First-principles data

With HSE06, we obtain for a random solid solution of Mo0.743W0.257Se2 (#160) a gaps to the conduction edge at other points (near k = (0.33, 0.33, 0.25)) of 1.54 eV.
Calculations on a random solid solution of Ge0.5Sn0.5Se (#62) with HSE06 yield a gaps to the conduction edge at other points (Γ) of 1.32 eV, a gaps to the conduction edge at other points (near k = (0, 0.43, 0.1)) of 1.40 eV, a gaps to the conduction edge at other points (near k = (0, 0.31, 0.23)) of 1.44 eV and a gaps to the conduction edge at other points (near k = (0, 0, 0.16)) of 1.44 eV.
With HSE06, we obtain for a random solid solution of Ba0.5Ca0.5MoO4 (#88) a gaps to the conduction edge at other points (near k = (0.38, 0.36, 1)) of 5.43 eV.
Calculations on a random solid solution of SnS1.872O0.128 (#164) with HSE06 yield a gaps to the conduction edge at other points (Γ) of 3.05 eV.
Calculations on a random solid solution of HfS1.259Se0.741 (#164) with HSE06 yield a gaps to the conduction edge at other points (M) of 1.71 eV and a gaps to the conduction edge at other points (near k = (0, 0.29, 0.26)) of 1.93 eV.
Calculations on a random solid solution of GaTe0.364S0.636 (#194) with HSE06 yield a gaps to the conduction edge at other points (K) of 2.15 eV.
With HSE06, we obtain for a random solid solution of Hf0.375Zr0.625O2 (#61) a gaps to the conduction edge at other points (near k = (0.37, 0, 0)) of 5.54 eV.
Calculations on a random solid solution of SnSe1.939O0.061 (#164) with HSE06 yield a gaps to the conduction edge at other points (Γ) of 1.78 eV.
With HSE06, we obtain for a random solid solution of Sc0.1In0.9NbO4 (#13) a gaps to the conduction edge at other points (near k = (0.44, 0, 0.47)) of 5.30 eV.
Calculations on a random solid solution of TaNbO5 (#15) with HSE06 yield a gaps to the conduction edge at other points (near k = (0.17, 0.44, −0.08)) of 4.38 eV, a gaps to the conduction edge at other points (zone-boundary point k = (0.5, 0.5, 0)) of 4.39 eV, a gaps to the conduction edge at other points (near k = (0, 0.56, 0)) of 4.41 eV and a gaps to the conduction edge at other points (zone-boundary point k = (1, 0, 0)) of 4.60 eV.
With HSE06, we obtain for a random solid solution of BaY0.5La1.5PdO5 (#127) a gaps to the conduction edge at other points (near k = (0.18, 0.18, 0.42)) of 4.23 eV, a gaps to the conduction edge at other points (near k = (0.32, 0.25, 0.5)) of 4.26 eV, a gaps to the conduction edge at other points (A) of 4.30 eV, a gaps to the conduction edge at other points (Γ) of 4.38 eV and a gaps to the conduction edge at other points (M) of 4.42 eV.
With HSE06, we obtain for a random alloy of Sr0.75Ca0.25Ta2O6 (Pnma) a gaps to the conduction edge at other points (near k = (0, 0.25, 0)) of 5.20 eV.
Calculations on a random alloy of Ga0.378Al0.622Sb (F-43m) with HSE06 yield a gaps to the conduction edge at other points (near k = (0.39, 0.39, 0.39)) of 1.61 eV and a gaps to the conduction edge at other points (near k = (0.89, 0, 0)) of 1.62 eV.
Calculations on a random solid solution of In3.5Ga3.5Te10 (#155) with HSE06 yield a gaps to the conduction edge at other points (near k = (0, 0.6, 0.48)) of 1.75 eV and a gaps to the conduction edge at other points (Γ) of 1.85 eV.
Calculations on a random solid solution of Hf0.371Zr0.629S2 (#164) with HSE06 yield a gaps to the conduction edge at other points (M) of 1.87 eV and a gaps to the conduction edge at other points (near k = (0, 0.29, 0.26)) of 2.06 eV.
Calculations on a random solid solution of ZnSnSb0.208P1.792 (#122) with HSE06 yield a gaps to the conduction edge at other points (zone-boundary point k = (0.5, 0.5, 0)) of 1.68 eV, a gaps to the conduction edge at other points (zone-boundary point k = (0, 0, 1)) of 1.84 eV and a gaps to the conduction edge at other points (near k = (0, 0, 0.69)) of 1.86 eV.
Calculations on a random alloy of Sr0.1Ca0.9WO4 (I41/a) with HSE06 yield a gaps to the conduction edge at other points (near k = (0.36, 0.54, 0)) of 6.00 eV.
Calculations on a random alloy of ZnGe0.107Si0.893As2 (I-42d) with HSE06 yield a gaps to the conduction edge at other points (near k = (0.07, 0, 1)) of 1.84 eV and a gaps to the conduction edge at other points (zone-boundary point k = (0.5, 0.5, 0)) of 1.90 eV.
With HSE06, we obtain for a random alloy of Sb0.5Bi1.5Se3 (Pnma) a gaps to the conduction edge at other points (near k = (0, 0.14, 0)) of 1.57 eV, a gaps to the conduction edge at other points (near k = (0.27, 0.29, 0)) of 1.60 eV and a gaps to the conduction edge at other points (zone-boundary point k = (0.5, 0, 0)) of 1.81 eV.
With HSE06, we obtain for a random solid solution of Cu2CdSnTe3S (#121) a gaps to the conduction edge at other points (zone-boundary point k = (0.5, 0.5, 0)) of 0.89 eV.
Calculations on a random solid solution of Bi2S2.688Se0.312 (#62) with HSE06 yield a gaps to the conduction edge at other points (near k = (0, 0.26, 0)) of 2.07 eV, a gaps to the conduction edge at other points (near k = (0, 0.14, 0)) of 2.10 eV and a gaps to the conduction edge at other points (near k = (0.31, 0.31, 0)) of 2.11 eV.
With HSE06, we obtain for a random solid solution of Ga1.875Y0.125Se3 (#9) a gaps to the conduction edge at other points (near k = (0.36, 1, −0.37)) of 2.47 eV.
With HSE06, we obtain for a random solid solution of Ca4BiSbO (#139) a gaps to the conduction edge at other points (near k = (0, 0, 0.48)) of 1.63 eV.
With HSE06, we obtain for a random solid solution of In0.75Sc0.25TaO4 (#13) a gaps to the conduction edge at other points (near k = (0.12, 0, −0.36)) of 5.60 eV, a gaps to the conduction edge at other points (zone-boundary point k = (0, 0.5, 0)) of 5.60 eV, a gaps to the conduction edge at other points (near k = (0.27, 0.5, −0.36)) of 5.71 eV, a gaps to the conduction edge at other points (Γ) of 5.76 eV, a gaps to the conduction edge at other points (near k = (0.05, 0.5, −0.34)) of 5.79 eV and a gaps to the conduction edge at other points (near k = (0.36, 0, 0.39)) of 5.81 eV.
With HSE06, we obtain for a random solid solution of In0.65Sc0.35TaO4 (#13) a gaps to the conduction edge at other points (near k = (0.12, 0, −0.36)) of 5.61 eV, a gaps to the conduction edge at other points (zone-boundary point k = (0, 0.5, 0)) of 5.62 eV, a gaps to the conduction edge at other points (Γ) of 5.75 eV, a gaps to the conduction edge at other points (near k = (0.27, 0.5, −0.36)) of 5.76 eV, a gaps to the conduction edge at other points (near k = (0.36, 0, 0.39)) of 5.84 eV and a gaps to the conduction edge at other points (near k = (0.05, 0.5, −0.34)) of 5.85 eV.
Calculations on a random solid solution of Cu2SiSe1.5S1.5 (#9) with HSE06 yield a gaps to the conduction edge at other points (zone-boundary point k = (0, 1, 0)) of 2.15 eV, a gaps to the conduction edge at other points (near k = (0.6, 0, −0.59)) of 2.29 eV and a gaps to the conduction edge at other points (zone-boundary point k = (0.5, 0.5, −0.5)) of 2.31 eV.
Calculations on a random alloy of Ba0.65Sr0.35MoO4 (I41/a) with HSE06 yield a gaps to the conduction edge at other points (near k = (0.38, 0.36, 1)) of 5.62 eV.
Calculations on a random solid solution of WS1.5Se0.5 (#194) with HSE06 yield a gaps to the conduction edge at other points (K) of 1.70 eV.
Calculations on a random solid solution of GeS0.5Se0.5 (#62) with HSE06 yield a gaps to the conduction edge at other points (near k = (0, 0.36, 0)) of 1.54 eV, a gaps to the conduction edge at other points (near k = (0, 0.48, 0.09)) of 1.59 eV and a gaps to the conduction edge at other points (near k = (0, 0.38, 0.22)) of 1.61 eV.
Calculations on a random alloy of Ag0.5Cu1.5ZnSiS4 (Pc) with HSE06 yield a gaps to the conduction edge at other points (near k = (0.42, 0.02, −0.44)) of 3.37 eV.
Calculations on a random solid solution of GaP0.967N0.033 (#186) with HSE06 yield a gaps to the conduction edge at other points (near k = (0.45, 0, 0.33)) of 2.22 eV.
With HSE06, we obtain for a random solid solution of HgSe0.238Te0.762 (#154) a gaps to the conduction edge at other points (M) of 1.25 eV.